We ran rev-vdW-DF2 on the reaction SiCl4* → SiCl3* + Cl* on Si-terminated NiSi2(111) precovered with 5.2 Cl per nm² (1.15 nm² cell) and found that its Si-Cl distance in the transition state (breaking bond) is 2.52 Å, its magnitude of the transition state's imaginary frequency (rigid slab) is 143 cm-1, its net Bader charge on the adsorbate in the transition state is -0.38 e and its zero-point correction to the forward barrier is -0.04 eV.